{"compound": "MgCu₂SiSe₂S₂", "space_group": "Fmm2, no. 42", "method": "r²SCAN shifted to the HSE06 gap", "refractive index along the a axis at 589 nm": 2.59, "b-axis refractive index at 589 nm": 2.67, "index of refraction for c-polarized light (589 nm)": 2.73}
{"compound": "ScTl₄Cl₇", "space_group": "C2/m, no. 12", "method": "r²SCAN+rVV10 shifted to the HSE06 gap", "principal refractive index at 589 nm (axis inclined 25° to c)": 2.02, "b-axis refractive index at 589 nm": 2.05, "RI at 589 nm (vibration direction 40° from a)": 2.12}